* orthorhombic Pt3Zn3SnSb (Pmm2): r²SCAN (remark: doubtful: it includes the strain energy of another functional's geometry) energy of formation -0.2 eV per atom